Calculated properties

## Mn3Ni (space group No. 139)
r2SCAN meta-GGA results
magnetic moment per atom: 1.18 μ_B/atom

## Sc6Mg5Sb (space group No. 65)
r2SCAN meta-GGA results
magnetic moment per atom: 0.00 μ_B/atom

## TaS2 (space group P63/mmc)
r2SCAN+rVV10 results
magnetic moment per atom: 0.24 μ_B/atom

## CuCrF6 (space group No. 2)
r2SCAN+U results
magnetic moment per atom: 0.12 μ_B/atom

## LiTlMoCl6 (space group No. 5)
r2SCAN+U+rVV10 results
magnetic moment per atom: 0.22 μ_B/atom

## Sr2InGa (space group P4/mmm)
r2SCAN meta-GGA results
magnetic moment per atom: 0.00 μ_B/atom

## RbEu3F10 (space group Fm-3m)
r2SCAN meta-GGA results
magnetic moment per atom: 1.29 μ_B/atom

## C7H12Cl3CuNO (space group No. 2)
r2SCAN+rVV10 results
magnetic moment per atom: 0.00 μ_B/atom